- amorphous In-Ga-Zn oxide (In:Ga:Zn = 1:3:2), 24 Zn atoms, defect-free, quenched sample 8: DFT (r2SCAN) (remark: not checked against measurements; a learned potential made the glass) initial-state σ(ΔEB) of Zn 1s across atoms 0.35 eV, lowest initial-state Zn 1s core-level shift (CLS) with respect to the mean binding energy -0.51 eV, largest positive deviation of the initial-state Zn 1s core-electron binding energy (CEBE) from its mean over the atoms 0.77 eV
- amorphous mixed oxide of indium, gallium and zinc in the atomic proportions 1:1:4, 48 Zn atoms, sample 5, generated by quenching, no defect introduced: DFT (r2SCAN) (remark: not checked against measurements; a learned potential made the glass) initial-state σ(ΔEB) of Zn 1s across atoms 0.22 eV, lowest initial-state Zn 1s core-level shift (CLS) with respect to the mean binding energy -0.49 eV, largest positive deviation of the initial-state Zn 1s core-electron binding energy (CEBE) from its mean over the atoms 0.55 eV